DFT results

AlFeP2S6, 2D sheet by LAK → EA 3.7 eV
orthorhombic tridymite (silicon dioxide) in C222_1, (110) face, 13.2 Å thick film by HSE06@PBE → EA 4.4 eV [lab value: SiO2 (phase not stated): electron affinity 0.9 eV]
Al3NPAs (11-20) surface in P3m1, 5.5 Å thick film by r2SCAN → EA 4.5 eV
ZnO (zinc(II) oxide), (10-10) face, 5.7 Å thick film by HSE06@PBE → EA 4.4 eV [lab value: electron affinity 4.6 eV (single crystal, (10-10) face, sputtered and annealed, extrapolated to time zero after annealing, ARUPS)]
In2AlSb3 (11-20) surface in P3m1, 4.5 Å thick film by PBE → EA 3.5 eV
HfSiO4 (hafnium orthosilicate) in Cmmm, (010) face, 9.8 Å thick film by r2SCAN → EA 5.4 eV
Na3PS4 (sodium thiophosphate), thin film exposing the (001) face, ~14 Å thick, indexed on the ordered crystal's axes, outermost S replaced by Se by WC → EA 3.6 eV
ordered SiAs0.5P0.5 in Cm, 2D sheet, 1 layer thick by HSE06@PBE (remark: doubtful) → EA 3.6 eV
SnGeSb2Te5 (010) surface in Cm, 6.1 Å thick film by PBE → EA 3.8 eV
HfVO4 (010) surface in Cmmm, 6.6 Å thick film by r2SCAN → EA 5.2 eV
GaAlN2 in Cm, (010) surface, 4.8 Å film by HSE06@PBE → EA 3.6 eV
BiSbSTe2 in R3m, 2D sheet, 1 layer thick by HSE06@PBE (remark: doubtful) → EA 4.1 eV
ordered Cd0.5Zn0.5Se0.5Te0.5 (11-20) surface in R3m, 6.6 Å thick film by r2SCAN → EA 3.8 eV
BiInSe3 in C2/m, 2D sheet, 1 layer thick by r2SCAN+D3(BJ) → EA 5.1 eV
Al2TeSe, As substituting for Te (site 3 of 3) in a sheet, 16.7% As by PBE+D3(BJ) → EA 5.0 eV
Mg3Br5Cl, 2D sheet by PW91 → EA 2.6 eV